TiAg3Zn12 (P4/mmm) | DFT-PBEsol | bulk modulus: 106 GPa
orthorhombic Co1 Rh3 Sc2 Sn2 (Fmmm) | DFT-HSE06 | bulk modulus: 165 GPa
GeBi2Te4 (R-3m) | mTASK | calculated largest gap near EF: 0.988 eV | calculated occupied-unoccupied gap: 0.988 eV; vs experiment: band gap 0.18 eV
orthorhombic Ga2 In3 P5(100) slab (Imm2), d_slab = 8.0 Å | HSEsol | ionisation energy: 5.74 eV
tetragonal As1 Pt5 Zn1 (P4/mmm), Al on the As site, substituted fraction x = 1/4 | DFT-PBEsol | substitution energy: -0.73 eV
CaPt3PdB (P6/mmm), In substituting for Pd, 1 in 6 | DFT-PBEsol | electronic DOS in a window of about ±0.4 eV centered on the Fermi energy: 0.385 states/eV per atom
V4Cr3Ru (Pmmm), neutral O interstitial, 32-atom cell | rMS-RPBEl | electronic DOS in a window of about ±0.4 eV centered on the Fermi energy: 0.649 states/eV per atom
trigonal Ga2 Mn2 Sn1 (P-3m1) | PBEsol+DMFT | max. long-lived d moment (PM state): 2.770 μ_B | max. d-shell μ_inst: 3.115 μ_B
L21 TaCo2Al(110) slab, d_slab = 6.2 Å | HISS | calculated E_gap: 0.00 eV
rhombohedral Ce2 F4 Se1 (R-3m) | SevenNet-l3i5+D3(BJ) (machine-learned potential) | formation enthalpy: -3.52 eV per atom
NbWSi2C4 (P3m1), (11-20) surface, 6.3 Å film | DFT-r2SCAN | surface energy: 1.96 J/m2
triclinic Au5 Bi1 S4(100) slab (P-1), d_slab = 12.1 Å | DFT-r2SCAN | E_vac − E_CBM: 4.67 eV
Hf1 Se3 Te3 Zr2, 2D form | DFT-HSE06 | electronic DOS in a window of about ±0.4 eV centered on the Fermi energy: 0.092 states/eV per atom
tetragonal F3 K1 Li2(100) slab (I4/mmm), d_slab = 3.8 Å | vdW-DF2 (remark: doubtful: it includes the strain energy of another functional's geometry) | surface energy: 0.47 J/m2
monoclinic Ca1 Ge2 Rh1 (C2/m), neutral Ge-on-Rh antisite defect, 32-atom supercell, referenced to the pure elements | DFT-HSE06 (remark: doubtful: it includes the strain energy of another functional's geometry) | formation enthalpy: 1.29 eV
orthorhombic Ca1 Ga2 Ru1(100) slab (Pnma), d_slab = 3.7 Å | r2SCAN+SOC | surface energy: 1.27 J/m2